{"compound": "isolated slab with 3 metal-atom layers built from bulk P21/c Hf0.5Zr0.5O2 in the (111) orientation", "system": "Hf and Zr in alternate planes, bare", "method": "r2SCAN+rVV10", "remark": "not checked against measurements", "average bond length in cation layer 1 from the surface (averaged over both surfaces) [angstrom]": 2.106, "average bond length in cation layer 2 from the surface (averaged over both surfaces) [angstrom]": 2.128}
{"compound": "free-standing (101) slab of polar orthorhombic (Pca21) ZrO2 with 8 cation layers", "system": "polar axis c, with 1 × (O²⁻ added on the positive face and O²⁻ taken off on the negative face) per 37 Å² cell", "method": "r2SCAN+rVV10", "remark": "not checked against measurements", "average bond length in cation layer 1 from the positive polar surface [angstrom]": 2.024, "average bond length in cation layer 2 from the positive polar surface [angstrom]": 2.143, "average bond length in cation layer 3 from the positive polar surface [angstrom]": 2.182, "average bond length in cation layer 4 from the positive polar surface [angstrom]": 2.183, "average bond length in cation layer 5 from the positive polar surface [angstrom]": 2.157, "average bond length in cation layer 6 from the positive polar surface [angstrom]": 2.146}
{"compound": "isolated slab with 4 metal-atom layers built from bulk P42/nmc HfO2 in the (001) orientation", "system": "indexed on a 3.6 × 3.6 × 5.2 Å cell, with 2 H2O taken up on each face per 25 Å² cell", "method": "r2SCAN+rVV10", "remark": "not checked against measurements; the film left that phase as it relaxed, and what it became depends on the search", "average bond length in cation layer 1 from the surface (averaged over both surfaces) [angstrom]": 2.128, "average bond length in cation layer 2 from the surface (averaged over both surfaces) [angstrom]": 2.129}